Q: What does r2SCAN+rVV10 give for a surface W atom (bonded to 10 W, and to C and Mo of the adsorbate; level with the adsorbate-free surface's top heavy atom; one of 2 alike) beside the adsorbed product of the step Mo(CO)6 → Mo(CO)5* + CO* on bare (110)-oriented tungsten surface (surface concentration Γ = 0.88 nm⁻²) (remark: the product may have lower forms)?
A: The length of the shortest tungsten–tungsten bond is 2.69 Å, the longest W-W bond distance is 3.29 Å, the r(W_surf–C_ads) is 2.32 Å and the r(W_surf–Mo_ads) is 2.81 Å.